At the PBEsol ΔSCF on r²SCAN+rVV10 geometries level, an N atom (in C4H12N2Si; bonded to 2 C and Si; N-C 1.38 to 1.46 Å, N-Si 1.74 Å) of the adsorbed product of the step O-SiH(NMe2)2* + H → O-SiH(NMe2)(NMeCH2)* + H2 (earlier: SiH(NMe2)3 binds at O-H and loses NMe2 as HNMe2) on (101)-oriented α-cristobalite SiO2 with a single-silanol surface concentration of 4.9 × 10¹⁴ cm⁻² (adsorbed at a surface density of 0.61 × 10¹⁴ per cm²) (remark: its lab check passed, but had no case like this; the product may have lower forms) shows a core-level N 1s binding energy (from the vacuum level of the adsorbate-free surface, calibrated to one measured line) of 404.99 eV.